r2SCAN+rVV10 gives double-layer NbOBr2 a work of separation W_sep of 0.229 J/m2, an in-plane interlayer spring constant per unit area (k∥) of 19.8 GPa/nm and a vertical separation Δz from the lower layer's top atom to the upper layer's bottom atom of 2.56 angstrom. r2SCAN+rVV10 predicts that Sr2ZnN2(001) on top of SrH2(001), coincidence cell 2 has a W_sep of 0.896 J/m2, a shortest film–substrate distance of 2.40 angstrom and an interfacial dipole shift of -0.903 eV. r2SCAN+rVV10 predicts that the Ta(110)/LaAlO3(11−20) interface (remark: this method failed a lab check: a work of adhesion's change between two substrates) has a W_sep of 2.05 J/m2, a Wad (capped at 2γ_metal) of 2.05 J/m2 and a Young's contact angle of 106 °. r2SCAN+rVV10 predicts that Y2O3(110) on top of NaInS2(10-11) has a W_sep of 0.773 J/m2, a shortest film–substrate distance of 2.13 angstrom and an interfacial dipole shift of -0.115 eV. r2SCAN+rVV10 predicts that TmTl(110) on top of ZnTe(110) (remark: this method failed a lab check: work of separation) has a W_sep of 1.00 J/m2. r2SCAN+rVV10 predicts that Se(10-10) on top of SnO2(100) has a W_sep of 0.357 J/m2, a shortest film–substrate distance of 2.70 angstrom and an interfacial dipole shift of -0.905 eV. r2SCAN+rVV10 gives LuPd(111) on top of Au(111), coincidence cell 2 a W_sep of 3.04 J/m2, a shortest film–substrate distance of 2.75 angstrom and a work function of LuPd minus that of Au of -2.39 eV. r2SCAN+rVV10 gives NiAl(110) on top of Nb3Te(110) a W_sep of 3.68 J/m2, a shortest film–substrate distance of 2.42 angstrom and a work function of NiAl minus that of Nb3Te of 1.17 eV. r2SCAN+rVV10 predicts that YN(100) on top of tetragonal BaTiO3(100) has a W_sep of 1.65 J/m2, a shortest film–substrate distance of 1.95 angstrom and an interfacial dipole shift of -1.76 eV. r2SCAN+rVV10 predicts that Ca3Ti2O7(100) on top of BaO(100) has a W_sep of 1.46 J/m2, a shortest film–substrate distance of 2.44 angstrom and an interfacial dipole shift of 0.791 eV. r2SCAN+rVV10 gives FeP2(010) on top of Si(110), coincidence cell 3 a W_sep of 2.17 J/m2, a shortest film–substrate distance of 2.24 angstrom and an interfacial dipole shift of 0.356 eV. r2SCAN+rVV10 gives BiOCl(001) on top of SnO2(100) a W_sep of 0.221 J/m2, a shortest film–substrate distance of 2.98 angstrom and an interfacial dipole shift of -0.277 eV. r2SCAN+rVV10 gives NiSb(10-11) on top of MnAl(001) a W_sep of 3.61 J/m2, a shortest film–substrate distance of 2.40 angstrom and a work function of NiSb minus that of MnAl of -0.0105 eV. r2SCAN+rVV10 predicts that P4/mmm MnIr(110) on Pnma Bi2S3(100) (remark: this method failed a lab check: work of separation) has a W_sep of 2.16 J/m2. r2SCAN+rVV10 predicts that NdN(100) on top of hexagonal MoTe2(0001) has a W_sep of 0.536 J/m2, a shortest film–substrate distance of 3.38 angstrom and an interfacial dipole shift of -0.877 eV. r2SCAN+rVV10 predicts that Bi2Ru2O7(100) on top of Cu3Au(100) has a W_sep of 1.66 J/m2, a shortest film–substrate distance of 1.91 angstrom and a work function of Bi2Ru2O7 minus that of Cu3Au of -0.230 eV. r2SCAN+rVV10 predicts that ThCl4(101) on top of Ge(111) has a W_sep of 0.410 J/m2, a shortest film–substrate distance of 2.47 angstrom and an interfacial dipole shift of 0.0877 eV. r2SCAN+rVV10 predicts that Sr2SnS4(010) on top of PbS(110), coincidence cell 2 has a W_sep of 0.680 J/m2, a shortest film–substrate distance of 2.80 angstrom and an interfacial dipole shift of -0.112 eV. r2SCAN+rVV10 gives Pm-3m LaZn(110) on Fm-3m HoS(100) a W_sep of 1.21 J/m2, a shortest film–substrate distance of 2.95 angstrom and a work function of LaZn minus that of HoS of 0.792 eV. r2SCAN+rVV10 predicts that F-43m BAs(110) on P-4m2 AlGaAs2(100) [zincblende (110)], fit 2 has a W_sep of 1.43 J/m2, a shortest film–substrate distance of 2.04 angstrom and an interfacial dipole shift of 0.577 eV. r2SCAN+rVV10 predicts that BaO(100) on top of MgO(100) has a W_sep of 0.470 J/m2, a shortest film–substrate distance of 2.14 angstrom and an interfacial dipole shift of -1.02 eV. r2SCAN+rVV10 gives Fm-3m Ag(111) on P-3m1 BaMg2P2(10-11), fit 4 (remark: this method failed a lab check: work of separation) a W_sep of 0.939 J/m2. r2SCAN+rVV10 gives Fm-3m CeO2(110) on P2/c InTaO4(110) a W_sep of 2.77 J/m2, a shortest film–substrate distance of 2.03 angstrom and an interfacial dipole shift of -2.08 eV. r2SCAN+rVV10 gives Li(100) on top of Pb(100) a W_sep of 1.43 J/m2, a shortest film–substrate distance of 3.00 angstrom and a work function of Li minus that of Pb of -0.888 eV. r2SCAN+rVV10 gives the Cu(111)/HfGeO4(001) interface (remark: this method failed a lab check: a work of adhesion's change between two substrates) a W_sep of 0.730 J/m2, a Wad (capped at 2γ_metal) of 0.729 J/m2 and a Young's contact angle of 127 °. r2SCAN+rVV10 predicts that R-3m NaRhO2(10-14) on I-42d CdGeAs2(101), fit 2 has a W_sep of 0.632 J/m2, a shortest film–substrate distance of 2.25 angstrom and an interfacial dipole shift of -0.417 eV. r2SCAN+rVV10 gives Na(100) on top of YSb(100) a W_sep of 0.570 J/m2, a shortest film–substrate distance of 3.05 angstrom and a work function of Na minus that of YSb of -1.40 eV. r2SCAN+rVV10 gives Fm-3m Cu(110) on Pnma Cd2GeAs4(001) (remark: this method failed a lab check: work of separation) a W_sep of 1.71 J/m2. r2SCAN+rVV10 predicts that PbZrO3(100) on top of ScNiSb(110), coincidence cell 2 has a W_sep of 1.28 J/m2, a shortest film–substrate distance of 1.96 angstrom and an interfacial dipole shift of -0.957 eV. r2SCAN+rVV10 predicts that Ag2SiS3(001) on top of PbTe(100) has a W_sep of 0.606 J/m2, a shortest film–substrate distance of 2.81 angstrom and an interfacial dipole shift of 0.613 eV. r2SCAN+rVV10 predicts that Li(110) on top of Nb2Se(001), coincidence cell 2 has a W_sep of 1.18 J/m2, a shortest film–substrate distance of 2.41 angstrom and a work function of Li minus that of Nb2Se of -0.463 eV. r2SCAN+rVV10 predicts that Pm-3n Mo3Si(110) on C2/m CuAl(001) has a W_sep of 4.52 J/m2, a shortest film–substrate distance of 2.49 angstrom and a work function of Mo3Si minus that of CuAl of -0.507 eV.